crystal & system & theory & Si-F Wiberg bond order (new bond) \\
\hline
first intermediate in the aqueous cleavage of the Si-Si bond of SiH2(OH)-Si(SiH3)2GeH3 (a cluster model of SiGe) by HF2⁻ & 3 further explicit waters, etchant at 1 mol/L, associative path; at this point: adduct & ωB97M-V/SMD//B3LYP-D4 & 0.35 \\